Computed values

compound, space group, system, functional, remark, result
MgBeS2, I-42d, -, r2SCAN, without LO-TO splitting, top optical phonon 538 cm⁻¹
Ba4CoTi2O10, Cmce, -, r2SCAN+U and HSE06, has imaginary modes, electronic permittivity 4.41; refractive index 2.10; birefringence 0.083; reflectance below the gap 0.126; electronic polarisability 31.5 Å³ per formula unit; highest polar longitudinal frequency 805 cm-1
In5SnSb3Te, P1, electrons as charge carriers, r2SCAN + SOC, "The undoped crystal's own electrons and holes change the coefficient by 10 μV/K or more up to 10¹⁸ per cm³ at 600 K and up to 10¹⁹ at 900 K, and the second set's often at heavier doping and lower temperature too. Those values hang on the gap, and on giving electrons and holes the same relaxation time. r2SCAN usually makes a gap too narrow. HSE06 gives these bands a gap of 0.12 eV", highest power factor over relaxation time (300 K) 0.75 ×10¹⁰ W/(m K² s); highest power factor over relaxation time (600 K) 7.6 ×10¹⁰ W/(m K² s); highest power factor over relaxation time (900 K) 23 ×10¹⁰ W/(m K² s)
HgBeTe2, Pna21, -, r2SCAN and r2SCAN+rVV10, signs depend on the cell's orientation, electrons' part of the Pockels coefficient (r33) 5.41 pm/V; electrons' part of the Pockels coefficient (r23) -2.30 pm/V; electrons' part of the Pockels coefficient (r51) -1.81 pm/V; electrons' part of the Pockels coefficient (r42) -2.32 pm/V; electrons' part of the Pockels coefficient (r13) -1.97 pm/V